Simulation summary

r2SCAN meta-GGA gives tetragonal AuMg3Ba4 in P4/mmm, No. 123 a calculated band gap with SOC of 0.00 eV.
r2SCAN+rVV10 predicts that orthorhombic ZrMnCsS3 in Cmcm, No. 63 has a transport spin polarization of -100 %.
r2SCAN meta-GGA predicts that monoclinic IrRhV2Ge2 in Pm, No. 6 has a Rh–Ge nearest-neighbor distance of 2.48 Å, an Ir–Ge nearest-neighbor distance of 2.50 Å and a V–Rh nearest-neighbor distance of 2.50 Å.
r2SCAN meta-GGA predicts that orthorhombic Co2BaGe2 in Fddd, No. 70 has a formation energy of -0.29 eV atom⁻¹.
r2SCAN+rVV10 predicts that tetragonal BiAg2SrSb in P4/nmm, No. 129 has a colour parameter L* of 69, a CIELAB a* of 1, a b* coordinate in CIELAB colour space of -8 and a C*_ab of 8.
r2SCAN meta-GGA gives tetragonal Mg11Y in I41/amd, No. 141 a first-neighbor distance r(Mg–Mg) of 2.95 Å and an Y–Mg nearest-neighbor distance of 3.70 Å.
HSE06 hybrid DFT gives orthorhombic K4P2Se6·4H2O in Cmce, No. 64 a calculated direct gap E_g^dir of 3.04 eV and a calculated band gap with SOC of 2.96 eV.
r2SCAN meta-GGA predicts that orthorhombic Pd3La2Ge5 in Ibam, No. 72 has an avg. Bader charge (La) of 1.56 e, an avg. Bader charge (Pd) of -0.72 e and an avg. Bader charge (Ge) of -0.19 e.
r2SCAN meta-GGA gives orthorhombic Cu3PdLa2 in Fmmm, No. 69 an average Bader volume of La of 22.4 Å^3, an average Bader volume of Pd of 24.6 Å^3 and an average Bader volume of Cu of 19.1 Å^3.
HSE06 hybrid DFT predicts that RhIr(BO3)2 in R-3 has a calculated band gap E_g of 3.01 eV.
r2SCAN+rVV10 gives monoclinic MnAg5Cl12 in C2/m, No. 12 a DOS at the Fermi level of 0.19 per eV per atom.
r2SCAN meta-GGA gives TbHoCF2 in P3m1 a formation energy of -2.73 eV atom⁻¹.